Calculated properties

formula	space group	system	theory	remark	⁶⁹Ga principal hyperfine coupling constant (smallest in magnitude) [MHz]	intermediate-magnitude principal value of the ⁶⁹Ga hyperfine tensor [MHz]	⁶⁹Ga principal hyperfine coupling constant (largest in magnitude) [MHz]
wurtzite gallium nitride	P63mc	H interstitial defect complexed with Mn incorporated on the Ga sublattice, charge 0, spin 5/2, about C3v symmetry, nucleus: Ga with 4 N at 1.94 to 1.99 Å, 4.46 Å from the atom with the most spin	HSE	the isotropic part lacks core polarization	15.3	15.3	18.9